{"formula": "Hf1 Si8 Ti3 W3 Zr1", "sg": "Pmm2", "xc": "PBEsol", "remark": "doubtful: it includes the strain energy of another functional's geometry", "energy of mixing from Zr2W3Ti3Si8 and Hf2W3Ti3Si8 in the Pmm2 structure [meV/atom]": -0.685}